First-principles data

Within PBE+D3(BJ), an isolated sheet of VOBr (space group Pmmn) (1-layer) is found to have a mean distance to the nearest neighbour of 2.134 Å, a height between the outermost atoms of 5.449 Å, a lattice constant a of 3.411 Å and a lattice constant b of 3.752 Å.
Within PBE, the (100) surface plane of CaCdF4 (calcium cadmium fluoride) (space group Pmmn) (7.8 Å thick film) is found to have a mean distance to the nearest neighbour of 2.304 Å, a distance between the film's outermost nuclei of 5.891 Å and a shortest distance between two atoms of 2.253 Å.
Within PBE, a (110) film of SnO2 (about 7 Å thick, with Zr for the outermost Sn) is found to have a mean distance to the nearest neighbour of 2.011 Å, a height between the outermost atoms of 5.979 Å and a distance from a replaced site to the nearest atom of the rest of the film of 1.966 Å.
Within r2SCAN, the (110) surface plane of ordered Cd0.5Hg0.5Te (space group Pmc2_1) (8.0 Å thick film) is found to have a mean distance to the nearest neighbour of 2.770 Å, a distance between the film's outermost nuclei of 5.897 Å and a shortest distance between two atoms of 2.720 Å.
Within PBEsol, a slab model of the (001) surface of YS (yttrium sulfide) (thickness ~11 Å, Sc replacing the outermost Y atoms) is found to have a mean distance to the nearest neighbour of 2.607 Å, a height between the outermost atoms of 8.320 Å and a distance from a replaced site to the nearest atom of the rest of the film of 2.477 Å.
The (11-20) surface plane of WC-type TaC (space group P-6m2) (6.0 Å thick film) was studied in PBEsol, where its mean distance to the nearest neighbour equals 2.107 Å, its distance between the film's outermost nuclei equals 4.318 Å and its shortest distance between two atoms equals 2.035 Å.
Within r2SCAN, the (110) surface plane of rock-salt LiCl (14.3 Å thick film) is found to have a mean distance to the nearest neighbour of 2.452 Å, a distance between the film's outermost nuclei of 12.72 Å and a shortest distance between two atoms of 2.362 Å.
The (110) surface plane of ordered Ta0.75Nb0.25C (space group P4/mmm) (6.7 Å thick film) was studied in PBE, where its mean distance to the nearest neighbour equals 2.165 Å, its distance between the film's outermost nuclei equals 4.691 Å and its shortest distance between two atoms equals 2.092 Å.
Within LDA, the (110) surface plane of rock-salt HfC (space group Fm-3m) (8.1 Å thick film) is found to have a mean distance to the nearest neighbour of 2.217 Å, a distance between the film's outermost nuclei of 6.367 Å and a shortest distance between two atoms of 2.163 Å.
Within PBE, a slab model of the (110) surface of Co (thickness ~8 Å, Ir replacing the outermost Co atoms) is found to have a mean distance to the nearest neighbour of 2.482 Å, a height between the outermost atoms of 6.367 Å and a distance from a replaced site to the nearest atom of the rest of the film of 2.512 Å.
Within PBE+D3(BJ), a sheet of MoSeTe (space group R3m) (3 layers) is found to have a mean distance to the nearest neighbour of 2.595 Å, a height between the outermost atoms of 16.70 Å and a mean spacing of the layers of 6.607 Å.
The (001) surface plane of PdF2-type MgF2 (7.4 Å thick film) was studied in r2SCAN, where its mean distance to the nearest neighbour equals 1.933 Å, its distance between the film's outermost nuclei equals 6.386 Å and its shortest distance between two atoms equals 1.881 Å.
Within PBEsol, the (001) surface plane of GaNbSi2 (gallium niobium silicide) (space group P2_1) (15.0 Å thick film) is found to have a mean distance to the nearest neighbour of 2.544 Å, a distance between the film's outermost nuclei of 13.64 Å and a shortest distance between two atoms of 2.518 Å.
Within r2SCAN, the (010) surface plane of In3P2Sb (space group Imm2) (19.3 Å thick film) is found to have a mean distance to the nearest neighbour of 2.594 Å, a distance between the film's outermost nuclei of 17.77 Å and a shortest distance between two atoms of 2.541 Å.
A slab model of the (101) surface of intermetallic PdZn (thickness ~9 Å, Au replacing the outermost Zn atoms) was studied in PBE, where its mean distance to the nearest neighbour equals 2.611 Å, its height between the outermost atoms equals 7.179 Å and its distance from a replaced site to the nearest atom of the rest of the film equals 2.704 Å.
Within PBE+D3(BJ), an isolated sheet of TiVTe4 (titanium vanadium telluride) (space group P2/m) (1-layer) is found to have a mean distance to the nearest neighbour of 2.720 Å, a height between the outermost atoms of 3.559 Å, a lattice constant a of 3.625 Å and a lattice constant b of 6.220 Å.
Within PBE, the (100) surface plane of tetragonal SrTiO3 (space group I4/mcm) (11.1 Å thick film) is found to have a mean distance to the nearest neighbour of 2.004 Å, a distance between the film's outermost nuclei of 10.43 Å and a shortest distance between two atoms of 1.769 Å.
Within PBEsol, the (010) surface plane of Bi4PO4Cl (space group C2/m) (5.7 Å thick film) is found to have a mean distance to the nearest neighbour of 2.313 Å, a distance between the film's outermost nuclei of 4.151 Å and a shortest distance between two atoms of 2.109 Å.
Within r²SCAN+D3(BJ), a sheet of In2TeSe (space group R3m) (2 layers) is found to have a mean distance to the nearest neighbour of 2.742 Å, a height between the outermost atoms of 14.10 Å and a mean spacing of the layers of 8.667 Å.
An isolated sheet of ordered MoSe0.5Te1.5 (space group Pmn2_1) (1-layer) was studied in rev-vdW-DF2, where its mean distance to the nearest neighbour equals 2.638 Å, its height between the outermost atoms equals 3.715 Å, its lattice constant a equals 3.481 Å and its lattice constant b equals 6.024 Å.
The (001) surface plane of pyrite-type CuSe2 (12.0 Å thick film) was studied in LDA, where its mean distance to the nearest neighbour equals 2.389 Å, its distance between the film's outermost nuclei equals 10.32 Å and its shortest distance between two atoms equals 2.348 Å.
The (10-10) surface plane of MnNiTe2 (manganese nickel telluride) (space group P-3m1) (3.5 Å thick film) was studied in PBE, where its mean distance to the nearest neighbour equals 2.678 Å, its distance between the film's outermost nuclei equals 2.225 Å and its shortest distance between two atoms equals 2.632 Å.
Within PBE, the (001) surface of Na4SnS4 (space group P-421c) (7.0 Å film) is found to have a mean distance to the nearest neighbour of 2.593 Å, a distance between the film's outermost nuclei of 6.089 Å and a shortest distance between two atoms of 2.405 Å.
The (10-10) surface plane of δ′-NbN (space group P6_3/mmc) (5.2 Å thick film) was studied in PBE, where its mean distance to the nearest neighbour equals 2.133 Å, its distance between the film's outermost nuclei equals 3.791 Å and its shortest distance between two atoms equals 2.117 Å.
Within r2SCAN, the (110) surface plane of AlSb (aluminum antimonide) (11.0 Å thick film) is found to have a mean distance to the nearest neighbour of 2.660 Å, a distance between the film's outermost nuclei of 9.240 Å and a shortest distance between two atoms of 2.639 Å.
Within PBE, a slab model of the (101) surface of intermetallic MnGa (film thickness ~9 Å, {111}-oriented with respect to the parent cubic axes, Hg in place of the outermost Ga) is found to have a mean distance to the nearest neighbour of 2.641 Å, a height between the outermost atoms of 8.076 Å and a distance from a replaced site to the nearest atom of the rest of the film of 2.765 Å.
Within PBE, the (110) surface plane of intermetallic RuPt4 (space group I4/mmm) (5.9 Å thick film) is found to have a mean distance to the nearest neighbour of 2.697 Å, a distance between the film's outermost nuclei of 3.854 Å and a shortest distance between two atoms of 2.638 Å.
Within PBE, the (110) surface plane of TlAs (thallium arsenide) (space group F-43m) (9.0 Å thick film) is found to have a mean distance to the nearest neighbour of 2.719 Å, a distance between the film's outermost nuclei of 7.308 Å and a shortest distance between two atoms of 2.708 Å.
The (100) surface plane of IrO2 (iridium oxide) (space group P4_2/mnm) (9.1 Å thick film) was studied in PBE, where its mean distance to the nearest neighbour equals 1.970 Å, its distance between the film's outermost nuclei equals 8.811 Å and its shortest distance between two atoms equals 1.960 Å.
The (11-20) surface plane of intermetallic CoAg (space group P-6m2) (9.5 Å thick film) was studied in PBE, where its mean distance to the nearest neighbour equals 2.491 Å, its distance between the film's outermost nuclei equals 8.694 Å and its shortest distance between two atoms equals 2.241 Å.
Within PBE, a slab model of the (0001) surface of Pb (thickness ~12 Å, In replacing the outermost Pb atoms) is found to have a mean distance to the nearest neighbour of 3.510 Å, a height between the outermost atoms of 8.618 Å and a distance from a replaced site to the nearest atom of the rest of the film of 3.510 Å.
The (001) surface plane of CoS2 (cobalt sulfide) (space group Pa-3) (8.1 Å thick film) was studied in PBEsol, where its mean distance to the nearest neighbour equals 2.171 Å, its distance between the film's outermost nuclei equals 6.660 Å and its shortest distance between two atoms equals 2.141 Å.